DFT results

RPBE run on F at the Rh(111)/3C-SiC(111) coincidence interface with Si-terminated SiC, one solute atom per 0.75 nm², matched at 4:3 surface cells, rotated by 30°, SiC strained by 0.7% and 0.7% (remark: not checked against measurements; an idealized interface, with no sites tried inside the SiC) finished: solute segregation energy to the lowest-energy site from a substitutional site in bulk Rh (negative if bound) = -2.17 eV
r²SCAN run on copper (Cu) (Fm-3m), isolated [100] nanowire with a diameter of 1.68 nm, made, 69 atoms per repeat finished: average relaxation-induced bond strain with respect to the ideal as-cut geometry = -0.6 %, maximum transverse internuclear separation d_max in the wire = 15.7 Å
a collision-limit estimate on ωB97M(2)//PBE0-D3(BJ) run on gas-phase reaction Pt(iPr-amd)2 → Pt(iPr-amd) + iPr-amd, iPr-amd: N,N'-diisopropylacetamidinato (remark: not checked against measurements) finished: log10 of the upper-bound first-order rate constant (s⁻¹) in the high-pressure limit at 200 °C = -29.1, log10 of the upper-bound first-order rate constant (s⁻¹) in the high-pressure limit at 300 °C = -20.1, log10 of the upper-bound first-order rate constant (s⁻¹) in the high-pressure limit at 400 °C = -13.8
HSE run on gallium nitride (GaN), hydrogen at the nitrogen position (H_N), with the pure elements as reservoirs (remark: not checked against measurements) finished: formation energy (E_F = E_g/2) = 2.86 eV, lowest-formation-energy charge state at midgap = 2 e, formation energy at the VBM for charge state +2 = -0.35 eV, formation energy at the VBM for charge state 0 = 4.22 eV
PBEsol on r²SCAN geometries run on nickel monoaluminide (NiAl) (Pm-3m), substitutional Sc on the Ni sublattice at an anti-phase boundary on (110), with a shift of 1/2[1-11], after sliding sideways from the ideal structure (remark: not checked against measurements) finished: E_seg at the site nearest the fault plane, negative for binding = -0.592 eV
HSE06 + one-dimensional multiphonon theory run on 4H-silicon carbide, chlorine-vacancy pair (Cl_C–V_C), on the quasi-cubic site of C and the quasi-cubic site of C, net spin 0 μB at charge +3 and 1 μB at charge +2, in a metastable form at charge +3 (remark: the repulsion is overstated; such values missed their lab check badly, and real capture can be far faster) finished: hole capture cross section by direct multiphonon emission at room temperature for the defect in charge state +2 = 1.7e-20 cm², hole capture cross section by direct multiphonon emission at 150 K for the defect in charge state +2 = 4.6e-22 cm², hole capture cross section by direct multiphonon emission at 450 K for the defect in charge state +2 = 1e-19 cm², direct multiphonon hole capture coefficient at room temperature for the defect in charge state +2 = 1.5e-13 cm³/s, local Arrhenius activation energy of the cross-section for capturing a hole at charge +2, near 300 K = 0.12 eV
r²SCAN+rVV10 run on Si(100)-(2×1):Cl with one Cl on each dimer atom, etch step (*Si)2(*SiCl)Si• + CH3Cl(g) → (*Si)2(*SiCl)SiCl + CH3(g) (the dangling bond taking Cl from CH3Cl), 1.18 nm² cell finished: equilibrium length of the newly formed Si-Cl bond in the optimized product structure = 2.06 Å
rev-vdW-DF2 run on step in which adsorbed CHC(CF3)O and adsorbed O react to give adsorbed CC(CF3)O and adsorbed OH on Ru(0001) (remark: this method missed its lab check) finished: reaction barrier referenced to the separately adsorbed reactants = 1.58 eV